iridium gate electrode on a-HfO₂; r2SCAN with HSE06 band edges (remark: a learned potential made the glass; doubtful); hole barrier 3.137 eV
Mo₃Ni gate electrode on a-HfO₂; r2SCAN with HSE06 band edges (remark: a learned potential made the glass; doubtful); hole barrier 3.88 eV
MoRu gate electrode on a-Al₂O₃; r2SCAN with HSE06 band edges (remark: a learned potential made the glass; doubtful); hole barrier 4.284 eV
crystalline Ni₃Pd gate electrode on a-HfO₂, with 2 interfacial O atoms per nm²; r2SCAN with HSE06 band edges (remark: a learned potential made the glass; doubtful); hole barrier 3.02 eV
Hf₃Nb gate electrode on a-ZrO₂; r2SCAN with HSE06 band edges (remark: a learned potential made the glass; doubtful); hole barrier 4.216 eV
crystalline IrPd gate electrode on a-ZrO₂, with 2 interfacial O atoms per nm²; r2SCAN with HSE06 band edges (remark: a learned potential made the glass; doubtful); hole barrier 2.594 eV
Ca on amorphous Al2O3; r2SCAN with HSE06 band edges (remark: a learned potential made the glass; doubtful); hole barrier 5.105 eV
crystalline Pt₃Ti gate electrode on a-ZrO₂, with 4.5 interfacial O atoms per nm²; r2SCAN with HSE06 band edges (remark: a learned potential made the glass; doubtful); hole barrier 2.832 eV
crystalline W on amorphous HfO2 with 4.5 O/nm² between them; r2SCAN with HSE06 band edges (remark: a learned potential made the glass; doubtful); hole barrier 3.851 eV
4H-SiC covered by a-Ti₀.₉Ga₀.₁O₁.₉₅; r2SCAN with hybrid band edges (remark: a learned potential made the glass); hole barrier 1.964 eV
crystalline Ta₃WN₄ gate electrode on a-Al₂O₃, with 7 interfacial O atoms per nm²; r2SCAN with HSE06 band edges (remark: a learned potential made the glass; doubtful); hole barrier 3.016 eV
gallium nitride covered by a-Sm₀.₇Ba₀.₃O₁.₃₅; r2SCAN with hybrid band edges (remark: a learned potential made the glass; 4f levels left out); hole barrier 0.30 eV